First-principles data

Task: estimate the derived from r2SCAN, and from the RPA on the lowest face (on RPBE's orbitals, with r2SCAN's relaxation) result for orthorhombic Al2CS in Pmc2_1, No. 26.
Answer: K_Ic (Griffith, RPA) 0.51 MPa √m

Task: estimate the derived from r2SCAN, and from the RPA on the lowest face (on RPBE's orbitals, with r2SCAN's relaxation) result for AlSbO4 in Cmmm.
Answer: K_Ic (Griffith, RPA) 0.74 MPa √m